With DFT (LDA), we obtain for the (010) VSrO3 surface (space group P2_1/m, #11) (t_film = 4.0 Å) an ionization potential of 2.52 eV.
Calculations on Zr incorporated on the Hf sublattice in InHf2N (space group P6_3/mmc, #194) (on 1 of 16 sublattice sites) with DFT-PBEsol yield a substitution energy of -0.19 eV.
Calculations on the (110) GaRu2V2 surface (space group Cmcm, #63) (t_film = 8.9 Å) with DFT (r2SCAN) yield a density of states within about 0.2 eV of the Fermi level of 0.728 states/eV per atom.
Calculations on Ag5CuTi4 (space group Amm2, #38) with DFT (r2SCAN) yield a density of states within about 0.4 eV of the Fermi level of 0.645 states/eV per atom, a spin polarisation near the Fermi level of 9.52 % and a largest spin moment on one atom of 0.891 μB.